{"formula": "MgCdHgS3", "sg": "P3m1", "xc": "PET-OMAD-S (machine-learned potential)", "C44 [GPa]": 13.46, "Poisson's ratio (Hill)": 0.378, "longitudinal wave velocity of the polycrystalline aggregate [km/s]": 3.963, "transverse acoustic velocity vT in polycrystalline form [km/s]": 1.754, "ΘD (elastic) [K]": 203.9}
{"formula": "NiS", "sg": "Fm-3m", "xc": "GGA-PBE", "C44 [GPa]": 33.58, "Poisson's ratio (Hill)": 0.327, "longitudinal wave velocity of the polycrystalline aggregate [km/s]": 5.969, "transverse acoustic velocity vT in polycrystalline form [km/s]": 3.025, "ΘD (elastic) [K]": 426.0, "measured": "NiS (phase not stated): Debye temperature = 287 K (calorimetric, from heat capacity near 40 K, apparently counted per formula unit rather than per atom)"}
{"formula": "hexagonal Lu2Sc2Si3", "sg": "P-6m2, #187", "xc": "PET-OMAD-S (machine-learned potential)", "C44 [GPa]": 17.16}
{"formula": "Sn2CGe", "sg": "P3m1", "xc": "GGA-PBEsol", "C44 [GPa]": 33.19}
{"formula": "ScV2N2I", "sg": "P-6m2", "xc": "PET-MAD-S 1.6 (machine-learned potential)", "C44 [GPa]": 48.28, "Poisson's ratio (Hill)": 0.284, "longitudinal wave velocity of the polycrystalline aggregate [km/s]": 6.266, "transverse acoustic velocity vT in polycrystalline form [km/s]": 3.441, "ΘD (elastic) [K]": 473.1}
{"formula": "trigonal GaAlN2", "sg": "P3m1, #156", "xc": "SevenNet-l3i5+D3(BJ) (machine-learned potential)", "C44 [GPa]": 91.65, "Poisson's ratio (Hill)": 0.270, "empirical Vickers hardness estimate [GPa]": 15.70, "longitudinal wave velocity of the polycrystalline aggregate [km/s]": 8.342, "transverse acoustic velocity vT in polycrystalline form [km/s]": 4.686, "ΘD (elastic) [K]": 699.3}
{"formula": "tetragonal HfMoC2", "sg": "P4/mmm, #123", "xc": "PET-MAD-S 1.6 (machine-learned potential)", "C44 [GPa]": 100.8, "Poisson's ratio (Hill)": 0.286, "longitudinal wave velocity of the polycrystalline aggregate [km/s]": 6.340, "transverse acoustic velocity vT in polycrystalline form [km/s]": 3.471, "ΘD (elastic) [K]": 514.7}
{"formula": "stishovite (SiO2)", "sg": "P42/mnm, #136", "xc": "rigid-ion Morse (force field)", "C44 [GPa]": 129.3, "measured": "C44 = 252 GPa (stishovite (rutile structure), 298 K)"}
{"formula": "CSi5", "sg": "P3m1", "xc": "PET-OMAD-S (machine-learned potential)", "C44 [GPa]": 52.28}
{"formula": "Pb3Sn2S2Se3", "sg": "R-3m", "xc": "PET-MAD-S 1.6 (machine-learned potential)", "C44 [GPa]": 38.51, "Poisson's ratio (Hill)": 0.291, "longitudinal wave velocity of the polycrystalline aggregate [km/s]": 3.461, "transverse acoustic velocity vT in polycrystalline form [km/s]": 1.879, "ΘD (elastic) [K]": 206.5}
{"formula": "TiCrC2", "sg": "R-3m", "xc": "SevenNet-l3i5 (machine-learned potential)", "C44 [GPa]": 147.2, "Poisson's ratio (Hill)": 0.287, "longitudinal wave velocity of the polycrystalline aggregate [km/s]": 8.657, "transverse acoustic velocity vT in polycrystalline form [km/s]": 4.729, "ΘD (elastic) [K]": 748.2}
{"formula": "rhombohedral Ta2MoCo9", "sg": "R-3m, #166", "xc": "EAM (force field)", "C44 [GPa]": 54.23, "Poisson's ratio (Hill)": 0.362, "longitudinal wave velocity of the polycrystalline aggregate [km/s]": 4.998, "transverse acoustic velocity vT in polycrystalline form [km/s]": 2.326, "ΘD (elastic) [K]": 338.6}
{"formula": "hexagonal K2CdZnP2", "sg": "P-6m2, #187", "xc": "PET-MAD-S 1.6 (machine-learned potential)", "C44 [GPa]": 17.54, "Poisson's ratio (Hill)": 0.227, "longitudinal wave velocity of the polycrystalline aggregate [km/s]": 4.659, "transverse acoustic velocity vT in polycrystalline form [km/s]": 2.768, "ΘD (elastic) [K]": 307.9}
{"formula": "hexagonal Cu2SnBi", "sg": "P-6m2, #187", "xc": "MACE-MPA-0 (machine-learned potential)", "C44 [GPa]": 27.99, "Poisson's ratio (Hill)": 0.354, "longitudinal wave velocity of the polycrystalline aggregate [km/s]": 3.179, "transverse acoustic velocity vT in polycrystalline form [km/s]": 1.512, "ΘD (elastic) [K]": 184.7}
{"formula": "tetragonal Ga4Sb3Bi", "sg": "P-4m2, #115", "xc": "GGA-PBE", "remark": "doubtful", "C44 [GPa]": 19.75, "Poisson's ratio (Hill)": 0.293, "longitudinal wave velocity of the polycrystalline aggregate [km/s]": 3.486, "transverse acoustic velocity vT in polycrystalline form [km/s]": 1.885, "ΘD (elastic) [K]": 199.5}
{"formula": "tetragonal NaBiHf2O6", "sg": "P4/mmm, #123", "xc": "SevenNet-0+D3(BJ) (machine-learned potential)", "C44 [GPa]": 51.41, "Poisson's ratio (Hill)": 0.315, "longitudinal wave velocity of the polycrystalline aggregate [km/s]": 5.617, "transverse acoustic velocity vT in polycrystalline form [km/s]": 2.922, "ΘD (elastic) [K]": 407.7}
{"formula": "rhombohedral BaZnC2O6", "sg": "R-3m, #166", "xc": "MACE-MPA-0 (machine-learned potential)", "C44 [GPa]": 12.60, "Poisson's ratio (Hill)": 0.348, "longitudinal wave velocity of the polycrystalline aggregate [km/s]": 5.101, "transverse acoustic velocity vT in polycrystalline form [km/s]": 2.464, "ΘD (elastic) [K]": 351.0}
{"formula": "In2GaP3", "sg": "P3m1", "case": "on the lattice of In2GaAs3", "xc": "PET-OMat-S (machine-learned potential)", "C44 [GPa]": 28.56, "Poisson's ratio (Hill)": 0.141, "longitudinal wave velocity of the polycrystalline aggregate [km/s]": 4.348, "transverse acoustic velocity vT in polycrystalline form [km/s]": 2.810, "ΘD (elastic) [K]": 303.3}
{"formula": "Na2ZrMoO6", "sg": "R3", "xc": "PET-OMAD-S (machine-learned potential)", "C44 [GPa]": 47.27, "Poisson's ratio (Hill)": 0.288, "longitudinal wave velocity of the polycrystalline aggregate [km/s]": 6.439, "transverse acoustic velocity vT in polycrystalline form [km/s]": 3.514, "ΘD (elastic) [K]": 508.0}
{"formula": "Ba2FeTaO6", "sg": "P4/mmm", "xc": "PET-OMat-S (machine-learned potential)", "remark": "not the ground state", "C44 [GPa]": 96.51, "Poisson's ratio (Hill)": 0.235, "longitudinal wave velocity of the polycrystalline aggregate [km/s]": 6.035, "transverse acoustic velocity vT in polycrystalline form [km/s]": 3.551, "ΘD (elastic) [K]": 487.5}
{"formula": "rock-salt LaS", "sg": "Fm-3m, #225", "xc": "GGA-PBE", "C44 [GPa]": 19.56, "Poisson's ratio (Hill)": 0.305, "longitudinal wave velocity of the polycrystalline aggregate [km/s]": 4.881, "transverse acoustic velocity vT in polycrystalline form [km/s]": 2.584, "ΘD (elastic) [K]": 291.8, "measured": "Debye temperature = 276 K (NaCl type, calorimetric, from specific heat at helium temperatures)"}
{"formula": "BiRuO3", "sg": "R3c", "xc": "MACE-MPA-0 (machine-learned potential)", "C44 [GPa]": 48.16, "Poisson's ratio (Hill)": 0.366, "longitudinal wave velocity of the polycrystalline aggregate [km/s]": 4.297, "transverse acoustic velocity vT in polycrystalline form [km/s]": 1.976, "ΘD (elastic) [K]": 283.5}
{"formula": "tetragonal NiCuAl2", "sg": "P4/mmm, #123", "xc": "MACE-MPA-0 (machine-learned potential)", "C44 [GPa]": 92.74, "Poisson's ratio (Hill)": 0.345, "longitudinal wave velocity of the polycrystalline aggregate [km/s]": 6.061, "transverse acoustic velocity vT in polycrystalline form [km/s]": 2.946, "ΘD (elastic) [K]": 424.8}
{"formula": "rhombohedral MgCu2Zn3O6", "sg": "R3, #146", "xc": "SevenNet-l3i5 (machine-learned potential)", "C44 [GPa]": 21.63}